Calculated properties

| Formula | Space group | Functional | Remark | Result |
|---|---|---|---|---|
| cubic intermetallic YU3Bi4 | Pm-3m, #221 | DFT (LDA) | - | Poisson's ratio from the Hill-averaged bulk and shear moduli 0.327 |
| L12 Pd3V | - | DFT (PBEsol) | - | Poisson's ratio from the Hill-averaged bulk and shear moduli 0.300 |
| cubic titanium zinc oxide (Ti3Zn2O) | P4132, #213 | DFT (PBEsol) | - | Poisson's ratio from the Hill-averaged bulk and shear moduli 0.244 |
| cubic intermetallic W3Pd | Pm-3n, #223 | PET-OMat-S (machine-learned potential) | - | Poisson's ratio from the Hill-averaged bulk and shear moduli 0.409; v_L (polycrystal) 4.362 km s⁻¹; aggregate shear-wave velocity V_S 1.708 km s⁻¹; θ_D^el 229.1 K |
| Gd3YSc4O12 | Pm | DFT (r2SCAN) | - | Poisson's ratio from the Hill-averaged bulk and shear moduli 0.286; v_L (polycrystal) 6.896 km s⁻¹; aggregate shear-wave velocity V_S 3.777 km s⁻¹; θ_D^el 541.0 K |
| BaTaO3 | Pm-3m | DFT (r2SCAN) | - | Poisson's ratio from the Hill-averaged bulk and shear moduli 0.282; v_L (polycrystal) 6.087 km s⁻¹; aggregate shear-wave velocity V_S 3.352 km s⁻¹; θ_D^el 464.9 K |
| CrPd3Pt | Cm | DFT (PBEsol) | - | Poisson's ratio from the Hill-averaged bulk and shear moduli 0.339; v_L (polycrystal) 4.737 km s⁻¹; aggregate shear-wave velocity V_S 2.336 km s⁻¹; θ_D^el 321.5 K |
| Y3PbC | Pm-3m | DFT (PBEsol) | - | Poisson's ratio from the Hill-averaged bulk and shear moduli 0.198; v_L (polycrystal) 4.908 km s⁻¹; aggregate shear-wave velocity V_S 3.013 km s⁻¹; θ_D^el 348.6 K |
| tetragonal BCCa2Ru2 | P4mm, #99 | DFT (r2SCAN) | doubtful | Poisson's ratio from the Hill-averaged bulk and shear moduli 0.140 |
| K2SCl6 | Fm-3m | DFT (PBEsol) | - | Poisson's ratio from the Hill-averaged bulk and shear moduli 0.269; v_L (polycrystal) 3.422 km s⁻¹; aggregate shear-wave velocity V_S 1.924 km s⁻¹; θ_D^el 218.2 K |
| hexagonal intermetallic Ni6CoPt | P-6m2, #187 | DFT (r2SCAN) | - | Poisson's ratio from the Hill-averaged bulk and shear moduli 0.386; v_L (polycrystal) 5.118 km s⁻¹; aggregate shear-wave velocity V_S 2.209 km s⁻¹; θ_D^el 331.4 K |
| cubic barium arsenide (Ba4As) | Pm-3m, #221 | DFT (PBEsol) | - | Poisson's ratio from the Hill-averaged bulk and shear moduli 0.272 |
| cubic francium sodium iron chloride (Fr2NaFeCl6) | Fm-3m, #225 | DFT (PBEsol) | - | Poisson's ratio from the Hill-averaged bulk and shear moduli 0.265; v_L (polycrystal) 2.982 km s⁻¹; aggregate shear-wave velocity V_S 1.686 km s⁻¹; θ_D^el 184.7 K |
| Ti2WNi | Cmmm | hybrid DFT (HSE06) | - | Poisson's ratio from the Hill-averaged bulk and shear moduli 0.353; v_L (polycrystal) 5.218 km s⁻¹; aggregate shear-wave velocity V_S 2.484 km s⁻¹; θ_D^el 339.7 K |
| Sc6Al2O | Fm-3m | DFT (r2SCAN) | - | Poisson's ratio from the Hill-averaged bulk and shear moduli 0.248; v_L (polycrystal) 6.803 km s⁻¹; aggregate shear-wave velocity V_S 3.939 km s⁻¹; θ_D^el 486.8 K |
| cubic intermetallic LaMnAl3 | Pm-3m, #221 | DFT (PBEsol) | - | Poisson's ratio from the Hill-averaged bulk and shear moduli 0.232; v_L (polycrystal) 6.019 km s⁻¹; aggregate shear-wave velocity V_S 3.554 km s⁻¹; θ_D^el 437.5 K |